r2SCAN+rVV10 run on hydroxylated α-cristobalite SiO2(101) with 4.9 single silanols per nm², reaction O-SiH3* + H2O → O-SiH2(OH)* + H2 (co-reactant's ligand exchange; following O-H* + SiH3(NiPr2) → O-SiH3* + HNiPr2; the grafted Si is bonded to one O of the surface), lateral cell area of 1.63 nm² finished: Si–O distance for the bond formed in the reaction, in the product = 1.64 angstrom, H–O distance for the bond formed in the reaction, in the product = 0.98 angstrom